With r²SCAN, we obtain for an In atom (neighbours O at 2.05, 2.05, 2.06 and 2.18 Å; nearest metal In at 3.16 Å; 2.43 Å from the defect) at an O vacancy (charge +2; the missing O was bonded to 4 In; nearest metals In at 2.4 Å, In at 2.4 Å, In at 2.5 Å, In at 2.6 Å and Zn at 3.7 Å) in amorphous In-Zn-O with In:Zn = 5:1 (remark: not checked against measurements; a learned potential made the glass; without the cell's charged background, about 0.2 eV higher per unit of positive charge; with the core hole its sign may differ) a ΔE_B(In 1s, initial state) with respect to the pristine-film In average of 0.82 eV and an initial-state In 1s core-level binding energy shift relative to the same atom in the defect-free structure of 0.71 eV.